Calculated properties

compound & space group & case & method & remark & result \\
\hline
monoclinic aluminium orthoborate (AlBO3) & C2/c & - & derived from r²SCAN and from AFQMC on cohesion (with the RPA's size correction) & - & AFQMC cohesive energy per unit volume 0.873 eV/Å³ \\
CoThCl6 & Pnna & - & HSE06+D3 & - & ΔH_f -1.98 eV per atom \\
monoclinic Sc3BSe6 & C2/m & - & r²SCAN+rVV10 & - & average volume per atom 22.7 Å³ per atom \\
Sc2WTe5 & P1 & - & r²SCAN+rVV10 & - & average volume per atom 28.7 Å³ per atom \\
orthorhombic Ca2CuIn & Fmmm & - & DFT-r2SCAN & - & density ρ 4.15 g/cm3; energy above the lowest-energy combination of other phases 52 meV/atom; E_coh per atom 2.94 eV per atom; Fermi-level density of states 0.44 per eV per atom \\
monoclinic LiFe4N4 & P21/m & - & DFT-r2SCAN & - & maximum local moment m_max 3.02 Bohr magnetons; volume magnetization μ_0M 0.00 T; magnitude of the spin polarization at the Fermi level 0.00 % \\
Sc2MoN3 & C222 & start: HSE06 & G₀W₀@HSE06 & - & QP energy gap E_g from HSE06-based G0W0 0.87 eV; G0W0/HSE06 lowest spin-allowed direct bandgap 1.28 eV; energy separation between spin-up and spin-down conduction band minima from one-shot GW on HSE06 0.00 eV; VBM spin splitting (G0W0, HSE06 starting point) 0.00 eV \\
orthorhombic PtIr2O6 & Pnma & - & DFT-r2SCAN & the magnetic order is undecided & magnetic moment 0.00 μB/atom \\
tetragonal dipotassium monoxide (K2O) & P4/nmm & - & DFT-HSE06 & - & computed band gap E_g 3.27 eV \\
Ru2VO6 & Pc & - & r²SCAN+U & the magnetic order is undecided & magnetic moment 0.05 μB/atom \\
monoclinic NdTh2Sb3Te & Cc & - & r²SCAN+rVV10 & - & ΔH_f -1.27 eV per atom \\
Mn2SnBi & Pnma & - & r²SCAN with spin-orbit coupling, self-consistent & - & self-consistent r2SCAN magnetocrystalline anisotropy constant K 4.54 MJ/m³; self-consistent r2SCAN magnetic anisotropy energy per magnetic atom 1.276 meV \\
orthorhombic Ta3Fe2Si & Cmcm & - & DFT-r2SCAN & - & average volume per atom 14.6 Å³ per atom \\
Cu2RuO3 & P-1 & - & DFT-r2SCAN & - & magnetic moment 0.00 μB/atom \\
orthorhombic Al3BN4 & Pmn21 & - & DFT-r2SCAN & - & ΔH_f -1.40 eV per atom \\
trigonal ordered Sc0.5Ga0.5N & P3m1 & - & DFT-r2SCAN & the magnetic order is undecided & maximum local moment m_max 0.26 Bohr magnetons; volume magnetization μ_0M 0.01 T; magnitude of the spin polarization at the Fermi level 48 %; lowest energy among non-FM spin configurations, referenced to FM 2 meV per magnetic atom \\